tetragonal BaSe$_3$ (barium triselenide) (P$\bar{4}$2$_1$m), neutral native selenium interstitial, Se-rich limit, 32-atom supercell by AM05 (remark: doubtful: it includes the strain energy of another functional's geometry) => formation energy 1.1 eV
rhombohedral CsBe$_2$BO$_3$F$_2$ (R32), neutral boron monovacancy, relative to the pure elements, supercell of 36 atoms by DFT (PBE) => formation energy 11.4 eV
monoclinic In$_3$Ga$_2$PAs$_4$ (Cm), neutral gallium monovacancy (site 1 of 2), relative to the pure elements, supercell of 30 atoms by DFT (PBE) => formation energy 3.2 eV
hexagonal chromium tantalum sulfide CrTaS$_4$ (P$\bar{6}$m2), neutral chromium monovacancy, relative to the pure elements, supercell of 24 atoms by rev-vdW-DF2 (remark: doubtful: the cell, or its vacuum, may be too small for this result) => formation energy 4.6 eV
hexagonal La-Hg compound LaHg$_2$ (P6/mmm), neutral interstitial oxygen, 36-atom supercell at -1% equibiaxial strain parallel to (0001), La-rich growth conditions by r2SCAN+D4 (remark: doubtful: it includes the strain energy of another functional's geometry) => formation energy -3.6 eV
orthorhombic tungsten molybdenum sulfide W$_3$MoS$_8$ (Pmm2), neutral sulfur monovacancy (site 4 of 4), relative to the pure elements, supercell of 24 atoms by rev-vdW-DF2 (remark: doubtful: it includes the strain energy of another functional's geometry) => formation energy 3.4 eV
trigonal Al$_3$AsP$_2$ (P3m1), neutral aluminum-on-phosphorus antisite (site 1 of 2), relative to the pure elements, supercell of 24 atoms by DFT-LDA (remark: doubtful: it includes the strain energy of another functional's geometry) => formation energy 3.8 eV
triclinic Cd$_5$Zn$_5$S$_2$Te$_8$ (P1), neutral cadmium monovacancy (site 4 of 5), relative to the pure elements, supercell of 40 atoms by r2SCAN meta-GGA => formation energy 2.5 eV
hexagonal close-packed osmium, neutral vacancy, relative to the pure elements, supercell of 36 atoms by MACE-MPA-0 (machine-learned potential) => formation energy 3.1 eV
PbTiSb2 (R3m), neutral Pb vacancy, 28-atom cell, from the pure elements by PET-OMat-S (machine-learned potential) => formation energy 0.8 eV
W (Im-3m), neutral H interstitial, 32-atom cell, from the pure elements by SevenNet-0 (machine-learned potential) => formation energy 0.6 eV
trigonal Hf$_2$SSe$_3$ (P3m1), neutral native hafnium interstitial, relative to the pure elements, supercell of 24 atoms by PBE+D3(BJ) => formation energy -1.3 eV